Calculated properties

Compound	Symmetry	Theory	Shortest N nearest-neighbour distance [Å]	Maximum distance from N to its first-shell neighbors [Å]
AlB5N6	Cm	DFT (LDA)	1.489	1.816
ordered Ge1.5Si1.5N4	Cc	DFT (PBE)	1.729	1.882
CNNb2	C2/m	DFT (PBE)	2.217	2.291
GaNPSb	Pm	DFT (PBEsol)	1.868	2.316
CN5Ti6	P2/m	DFT (PBEsol)	2.099	2.129
TaNbN2	C2	DFT (PBE)	2.213	2.276
Ti4N4SO	Cm	DFT (PBE)	1.904	1.936
CrTiCN	Cm	DFT (PBEsol)	2.081	2.101
N8Nb7Zr	C2/m	DFT (PBE)	2.178	2.351
InN6Sc5	C2/m	DFT (PBE)	2.217	2.345
ordered Sc0.875Al0.125N	C2/m	DFT (PBEsol)	2.140	2.279
Cl2N2Pb2Si	C2/m	rVV10	1.636	1.636